formula & method & Ru-C bond length in the transition state (breaking bond) [Å] & transition-state imaginary-mode wavenumber with immobile slab atoms, sign dropped [cm^-1] & net Bader charge of the adsorbate at the transition state [e] & E$_{ZPE}$(TS) − E$_{ZPE}$(IS) [eV] \\
\hline
ligand-dissociation step Ru(cyclo[CCHCHCHCH])(C$_2$H$_5$)(CO)$_2$* ⟶ Ru(C$_2$H$_5$)(CO)$_2$* + cyclo[CCHCHCHCH]* at the Ru(10$\bar{1}$5) surface & rev-vdW-DF2 & 2.62 & 78 & -1.00 & 0.10 \\